Computed values

Compound & Space group & Theory & Remark & Result \\
\hline
CdCu$_2$GeTe$_2$S$_2$ & C2, No. 5 & r2SCAN & - & Cu RMS displacement per axis at 0 K 0.054 Å; Cd RMS displacement per axis at 0 K 0.046 Å; Ge RMS displacement per axis at 0 K 0.042 Å; Te RMS displacement per axis at 0 K 0.039 Å; S RMS displacement per axis at 0 K 0.051 Å \\
EuGa2 & Imma & r2SCAN+U & - & T$_{CW}$ 37 K \\
PdNb$_2$S$_6$ & C2/m, No. 12 & r2SCAN with spin–orbit coupling & The undoped crystal's own electrons and holes change the coefficient by 10 μV/K or more up to 10²⁰ per cm³ at 300 K, up to 10²⁰ at 600 K and up to 10²¹ at 900 K, and the second set's often at heavier doping and lower temperature too. Those values, of which some even have their sign reversed, hang on the overlap, and on giving electrons and holes the same relaxation time. r2SCAN can close a real gap. HSE06 gives these bands a gap of 0.01 eV & intrinsic S at T = 300 K (DOS scattering model) 9 μV/K \\
IrLaGeO & P4/nmm, No. 129 & r2SCAN & - & main component V$_{zz}$ of the EFG tensor at Ir 17.0 ×10²¹ V/m²; EFG asymmetry parameter η at the Ir site 0.00 \\